crystal, space group, case, method, remark, result, experiment
WMo, Cmmm, -, DFT (PBEsol), -, lattice constant a 3.143 Å; lattice constant b 4.455 Å; lattice constant c 4.430 Å; density 14.98 g/cm³; mean distance to the nearest neighbour 2.716 Å; shortest distance between two atoms 2.716 Å, -
MoSeS, -, sheet, DFT (PBE), -, lattice constant a 3.238 Å; lattice constant b 5.775 Å; mean distance to the nearest neighbour 2.485 Å; height between the outermost atoms 3.770 Å; mean distance from S to its 3 nearest neighbours 2.481 Å, -
TiFeS2, P-3m1, -, DFT (PBE), -, lattice constant a 3.352 Å; lattice constant c 5.971 Å; density 4.796 g/cm³; mean distance to the nearest neighbour 2.433 Å; shortest distance between two atoms 2.422 Å, -
SiO2, C2, "antimony substitutional on silicon (Sb_Si) (site 3 of 3), 1 of 8 replaced", DFT (PBE), -, lattice constant a 7.667 Å; lattice constant b 12.15 Å; lattice constant c 5.158 Å; mean distance from the doped site to its 4 nearest neighbours 2.004 Å; change in volume per atom 0.725 %, -
CdIn2Se4, P-42m, -, DFT (PBE), -, lattice constant a 5.900 Å; lattice constant c 6.096 Å; density 5.148 g/cm³; mean distance to the nearest neighbour 2.650 Å; mean distance from In to its 4 nearest neighbours 2.643 Å, "a = 5.823 Å (298 K, a = c), density 5.54 g/cm³ (tetragonal pseudocubic)"
HfTiO4, I-4m2, -, DFT (PBEsol), -, lattice constant a 3.880 Å; lattice constant c 10.06 Å, -
Pb2ZrTiO6, P4mm, "phosphorus substitutional on oxygen (P_O) (next to 1 Zr), 16.7% P substitution", DFT (PBE), -, lattice constant a 5.553 Å; lattice constant c 5.500 Å; mean distance from the doped site to its nearest neighbour 2.575 Å; change in volume per atom 18.92 %, -
InAlS3, R3c, "Ge substituting for In, 1 in 6", DFT (PBE), -, lattice constant a 6.351 Å; lattice constant c 16.99 Å; mean distance from the doped site to its 6 nearest neighbours 2.571 Å; change in volume per atom -0.668 %, -
ScBi2FeO6, R3, -, DFT (PBEsol), not the ground state, lattice constant a 5.641 Å; lattice constant c 14.07 Å; density 7.899 g/cm³; mean distance to the nearest neighbour 2.055 Å; mean distance from Bi to its 6 nearest neighbours 2.385 Å, -
Co2NiSi6, P-3m1, "In substituting for Si (next to 1 Co and 3 Ni), 1 in 24", DFT (PBEsol), -, lattice constant a 3.794 Å; lattice constant c 9.285 Å; mean distance from the doped site to its 4 nearest neighbours 2.457 Å; change in volume per atom 2.157 %, -
NbMoS3Se, P3m1, -, PBE+D3(BJ), -, lattice constant a 3.258 Å; lattice constant c 12.08 Å, -
Ta3WMo2, Amm2, -, DFT (r2SCAN), -, lattice constant a 3.204 Å; lattice constant b 4.639 Å; lattice constant c 13.51 Å, -
HfTi3O8, P2, "fluorine substitutional on oxygen (F_O) (site 3 of 4), 12.5% F substitution", DFT (PBEsol), -, lattice constant a 4.673 Å; lattice constant b 5.579 Å; lattice constant c 5.018 Å; mean distance from the doped site to its 3 nearest neighbours 2.147 Å; change in volume per atom 2.430 %, -
Pb2SeTe, R-3m, "Tl substituting for Pb, 1 in 14", DFT (PBEsol), -, lattice constant a 4.437 Å; lattice constant c 21.62 Å; mean distance from the doped site to its 6 nearest neighbours 3.165 Å; change in volume per atom -0.347 %, -
Hf4TaS6Te4, P-3m1, -, r2SCAN+D3(BJ), -, lattice constant a 3.702 Å; lattice constant c 31.44 Å, -
Ga2TeSe, R3m, -, PBE+D3(BJ), -, lattice constant a 3.939 Å; lattice constant c 24.30 Å, -
Ni2GeSi, P2_1/m, -, DFT (PBE), -, lattice constant a 5.291 Å; lattice constant b 3.405 Å; lattice constant c 5.764 Å; density 6.976 g/cm³; mean distance to the nearest neighbour 2.316 Å; β of the conventional cell 90.06 °, -
YCI, -, sheet, DFT (r2SCAN), -, lattice constant a 3.910 Å; lattice constant b 7.291 Å; height between the outermost atoms 6.954 Å, -
wurtzite ZnS, -, "bromine substitutional on sulfur (Br_S), biaxial ε∥ = -0.5% on (0001), 12.5% Br", DFT (PBE), -, lattice constant a 3.827 Å; lattice constant c 6.523 Å; mean distance from the doped site to its 4 nearest neighbours 2.800 Å; change in volume per atom 3.112 %, -
TaMoS4, P-6m2, "arsenic substitutional on sulfur (As_S) (next to 3 Ta), 1 of 16 replaced", PBE+D3(BJ), -, lattice constant a 3.219 Å; lattice constant c 12.11 Å; mean distance from the doped site to its 3 nearest neighbours 2.639 Å; change in volume per atom 0.349 %, -
Hf4CN3, R-3m, -, DFT (r2SCAN), -, lattice constant a 3.215 Å; lattice constant c 31.47 Å, -
VSiC2, P3m1, "P substituting for C (next to 1 Si and 3 V), 25% P", DFT (PBE), -, lattice constant a 3.130 Å; lattice constant c 5.785 Å; mean distance from the doped site to its 4 nearest neighbours 2.326 Å; change in volume per atom 10.16 %, -
InGaSSe, P-6m2, "phosphorus substitutional on selenium (P_Se), 1 of 8 replaced", rVV10, -, lattice constant a 3.899 Å; lattice constant c 16.05 Å; mean distance from the doped site to its 3 nearest neighbours 2.369 Å; change in volume per atom -1.078 %, -
BAs, P6_3/mmc, "carbon substitutional on arsenic (C_As), 1 of 24 replaced", rev-vdW-DF2, -, lattice constant a 3.360 Å; lattice constant c 7.385 Å; mean distance from the doped site to its 3 nearest neighbours 1.558 Å; change in volume per atom -0.604 %, -